formula	symmetry	system	theory	remark	result
HCOO adsorbed on Rh(111) precovered with 2.5 Me-amd per nm²	-	1.57 nm² cell, Me-amd: N,N'-dimethylacetamidinate	rev-vdW-DF2	this method missed its lab check on clean surfaces; the clean surface's cell may differ in width	adsorption energy relative to that on the clean surface (positive = destabilized) -0.11 eV
amorphous In-Ga-O with In:Ga = 1:1	-	108 O atoms, no defects, quench #6	DFT (r2SCAN)	not checked against measurements; a learned potential made the glass	site-averaged O 1s binding energy shift ΔE_B without final-state effects for the 4 atoms with a first coordination shell of 1 In and 3 Ga, relative to the overall O average -0.12 eV
HfO2 in the orthorhombic Pbcn structure with 3.12% Ba and 6.25% Ta substitution on the cation sublattice	-	unstressed, disorder represented by a single Hf29Ta2BaO64 quasirandom cell	r2SCAN+rVV10	-	average Bader charge of Ta 3.05 e; average Bader charge of Hf 2.73 e; average Bader charge of Ba 1.56 e; average Bader charge of O -1.36 e
SiIOC(CH3)(CHC(CH3)(O))(ads) → acac(ads) + SiI(ads) on NiSi(010) with Ni/Si termination (axes b < a < c)	-	acac: acetylacetonate	rev-vdW-DF2	this method missed its lab check	intrinsic activation energy of the surface step, from the adsorbed reactant 0.03 eV
pyridine adsorbed on Ge(111), with one H on each top Ge atom	-	molecular adsorption, coverage 0.80 nm⁻²	HSE06-D3//r2SCAN+rVV10	not checked against measurements	adsorption energy E_ads (negative = exothermic) -0.41 eV
hydroxylated anatase TiO2 (001) facet with 4.7 singly coordinated OH groups per nm²	-	C atom (bonded to H, C and N; 2.3 Å above the adsorbate-free surface's top heavy atom) of intact adsorbed imidazole, adsorbed at an areal density of 0.78/nm²	HSE06 ΔSCF on r2SCAN+rVV10 geometries	the real surface's full reconstruction is left out	C 1s BE (vs. E_vac of the adsorbate-free surface, one-point calibration to experiment) 291.63 eV
2H-MoS2	-	O–Ta complex (O_S–Ta_Mo), 2H polytype, at the measured lattice, charge -1, atom: O with 1 Ta at 2.06 Å and 2 Mo at 2.08 Å, part of the defect	PBEsol ΔSCF on r2SCAN geometries	such values missed their lab check	O 1s core-level binding energy shift relative to substitutional O on the S site in charge state 0 -0.51 eV
amorphous oxide with a metal composition of In:Ga:Zn = 1:4:1	-	Ga atom (bonded to 4 O; 3.81 Å from the defect) at an O vacancy (charge +2; the missing O was bonded to 3 Ga; nearest metals Ga at 1.7 Å, Ga at 2.3 Å, Ga at 2.3 Å, Ga at 3.4 Å and Ga at 3.6 Å)	DFT (r2SCAN)	such values missed their lab check; a learned potential made the glass; the sign means little, as η is near 1	⁷¹Ga quadrupolar coupling constant C_Q 15.4 MHz; asymmetry parameter η of the electric field gradient tensor 0.96
amorphous In-Zn-O with In:Zn = 2:1	-	O atom (bonded to 3 In and 1 Zn at 2.02 to 2.22 Å), no defects, quench #5	DFT (r2SCAN)	such values missed their lab check; a learned potential made the glass; the sign means little, as η is near 1	¹⁷O NMR quadrupolar coupling parameter C_Q 1.74 MHz; asymmetry parameter η of the electric field gradient tensor 0.93
β-Si3N4	P6_3/m, hexagonal	C–vacancy complex (C_Si–V_N), N site with Si coordination number 3 and average bond distance 1.74 Å, supercell moment 1 μB for charge -2, 0 μB for charge -3, metastable atomic arrangement for charge -3	hybrid DFT (HSE06)	the same atoms are lower as another defect; such values missed their lab check	ΔE_rel at q = -2, initial geometry q = -3 0.82 eV; Huang–Rhys factor S for relaxation in charge state -2 from the geometry of charge state -3 14; accepting-mode phonon energy ħΩ for charge state -2, along the -2/-3 configuration coordinate 51 meV; ΔE_rel at q = -3, initial geometry q = -2 0.65 eV; Huang–Rhys factor S for relaxation in charge state -3 from the geometry of charge state -2 11; accepting-mode phonon energy ħΩ for charge state -3, along the -2/-3 configuration coordinate 45 meV
Si(100)-(2×1), with one OH and one H on each dimer, and every OH on the same side of the row	-	reaction O-H* + O-Ti(NMe2)3* → (O)2Ti(NMe2)2* + HNMe2 (later ligand exchange; following O-H* + Ti(NMe2)4 → O-Ti(NMe2)3* + HNMe2; the grafted Ti is bonded to one O of the surface), 1.18 nm² cell	HSE06-D3(BJ)//r2SCAN+rVV10	not checked against measurements; may be largely strain	energy of the separated products relative to the initial state 0.00 eV; reaction energy to the bound products, pre-desorption -0.38 eV; E_des of the gas-phase product 0.38 eV
Ti2AlC	P6_3/mmc, hexagonal	vacancy-assisted Sb migration, substituting for Al, as a complex with a vacant Al site	optB86b-vdW on r2SCAN geometries	not checked against measurements	solute–vacancy binding enthalpy at 0 K (positive when the pair is bound) 0.21 eV